HISS predicts that rhombohedral SnTi₂N (space group R3̄m) has a volume of 14.4 Å³ per atom.